D022 Pd3Ta, Sn substitutional on Ta, 20% Sn; SCAN+rVV10; density of states within about 0.4 eV of the Fermi level 0.384 states/eV per atom
ScLa3O6 (Amm2), (010) surface, 18.7 Å film; HSE12s+SOC (remark: doubtful: it includes the strain energy of another functional's geometry); surface energy 1.5 J/m2
Pb3S2Te (P-1), I substitutional on Te, 1 in 4; DFT-LDA; computed widest gap near the Fermi level 0.400 eV; computed gap between filled and empty levels 0.000 eV
Mo2TaZrS8 (P-6m2), neutral S vacancy (site 3 of 4), 36-atom cell; r2SCAN+rVV10 (remark: doubtful: the cells may differ in a second way, such as a distortion that only some of them made, so their differences needn't come from the stated change); density of states within about 0.4 eV of the Fermi level 0.354 states/eV per atom
AlCuSeTe (I212121); PET-OMat-S (machine-learned potential); shear modulus (Hill average) 24.70 GPa; Young's modulus (Hill average) 64.47 GPa; Poisson's ratio (Hill average) 0.305; longitudinal speed of sound in a polycrystal 4.228 km/s; transverse speed of sound in a polycrystal 2.239 km/s; elastic Debye temperature 254.7 K
Ga2Zn2YSr (P-3m1), (11-20) surface, 8.9 Å film; r2SCAN+SOC (remark: doubtful: it includes the strain energy of another functional's geometry); surface energy 1.2 J/m2
Ag5Pt3 (P4/mmm), Mg substitutional on Ag (site 2 of 3), 1 in 20; HSE; substitution energy -1.5 eV
Al4NiRh2Ir (R-3m), neutral Ir vacancy, 32-atom cell; r2SCAN-L; density of states within about 0.4 eV of the Fermi level 0.421 states/eV per atom
Hg3CdS2Te2 (Amm2), neutral S antisite on the Hg site (site 2 of 2), 32-atom cell; EV93; computed widest gap near the Fermi level 0.374 eV; computed gap between filled and empty levels 0.374 eV
Co2Rh3Ru3 (R-3m); GGA-PBEsol; magnetic moment 0.4 μB/atom
HfPt2S6 (R-3), sheet, 3 layers; r2SCAN+D3(BJ)-ATM; ionization potential 6.3 eV
AlFeLa2O6 (I4/m); AM05 (remark: not the ground state; doubtful); computed widest gap near the Fermi level 0.371 eV